First-principles data

α-alumina, point defect Zr_Al, charge 0, spin 1/2, about C1 symmetry, nucleus: Al with 6 O at 1.83 to 1.98 Å, 3.64 Å from the atom with the most spin; DD-PBE0 on HSE06 geometries (remark: the isotropic part lacks core polarization); a_iso(²⁷Al): 16.8 MHz; ²⁷Al anisotropic hyperfine constant b (A∥ = a + 2b): 0.93 MHz
AlN (aluminum nitride), point defect N_Al, charge -1, spin 1/2, about Cs symmetry, nucleus: Al with 4 N at 1.87 to 2.06 Å, 3.12 Å from the atom with the most spin, mean of 2 alike; r2SCAN on HSE06 geometries (remark: the isotropic part lacks core polarization); a_iso(²⁷Al): 29.5 MHz; ²⁷Al anisotropic hyperfine constant b (A∥ = a + 2b): 2.56 MHz